At the HSEsol level, ZrMo4N4 (I4/m) shows a near-Fermi-level density of states (DOS, window half-width ≈ 0.2 eV) of 0.334 states/eV per atom.